{"formula": "HI* → H* + I* on Co/Si-terminated CoSi(100)", "xc": "harmonic transition-state theory on rev-vdW-DF2", "remark": "this method missed its lab check on barriers; the saddle is mainly another motion than the bond's breaking", "log10 of the forward rate constant in s⁻¹ (200 °C)": 11.8, "log10 of the forward rate constant in s⁻¹ (300 °C)": 11.8, "log10 of the forward rate constant in s⁻¹ (400 °C)": 11.8, "log10 of the backward rate constant in s⁻¹ (300 °C, per site at unit coverages)": 3.4, "log10 of the reaction probability per collision from the gas (300 °C)": 0.0}